- Sr5Sb3F [I4/mcm], (001) surface, half a plane of SbF termination above 2 Sr, from the bulk band edges: HSE06 EA 2.9 eV
- BaAs2 [Pc]: r2SCAN+rVV10 with HSE06 band edges p-type pinning energy E_pin(p) − E_VBM -0.10 eV, n-type doping limit below the CBM -0.19 eV
- TiSn2O4 [P42/mbc], native Ti interstitial (Ti(i)): r2SCAN with HSE06 band edges no. of unpaired e⁻ (charge +4) 0.00, no. of unpaired e⁻ (charge +3) 1
- SrMgP3O2N5 [P21/c], Li on Mg's site, in the growth that favours it most: r2SCAN with HSE06 band edges (remark: further charges may be stable) formation energy at the VBM for charge state 0 1.87 eV, formation energy at the VBM for charge state -1 2.85 eV
- tetragonal PbTiO3 [P4mm], F substitutional on O (F(O)), 1b position, fractional coordinates 0.5, 0.5, 0.84: r2SCAN with HSE06 band edges (remark: further charges may be stable) (+1/0) charge transition level above the VBM 2.54 eV, donor ionization energy (+1/0) 0.52 eV
- Ga1.875Dy0.125O3 [C2/m], statistically disordered mixed crystal: r2SCAN mixing energy 31.7 meV per atom, regular solution parameter Ω 1.353 eV per shared site, mass per unit volume 6.13 g cm⁻³, excess volume relative to Vegard's law 0.8 %
- Sr6HfO8 [Fm-3m], (210) surface, Sr2O2 (out of Sr4O2) termination above O, from the bulk band edges: r2SCAN ionisation energy 4.7 eV
- BaPt2S3 [P41212], (001) surface, BaS2 (out of BaS3) termination above 2 Pt, from the bulk band edges: HSE06 ionisation energy 4.3 eV
- Ca2AlTaO6 [P21/c], (001) surface, ending in 2 O over AlTa, from the bulk band edges: r2SCAN ionisation energy 6.7 eV
- rutile GeO2, defect pair of a Ge monovacancy and an As substitutional on Ge (V(Ge)–As(Ge)): PBE0 (remark: As_Ge–v_Ge can rearrange into a lower defect; v_Ge can rearrange into a lower defect) pair binding energy (> 0 is attractive) for As(Ge)^{+1} + V(Ge)^{-3} -> (As(Ge)-V(Ge))^{-2} 1.62 eV
- ZnRuO4 [P2/c], (110) surface, O termination above O: r2SCAN atom-projected moment m of the Ru atoms closest to the surface 0.28 μ_B
- CaNi2Ge2 [I4/mmm], (101) surface, half a plane of Ca termination above Ni: r2SCAN electron work function 3.3 eV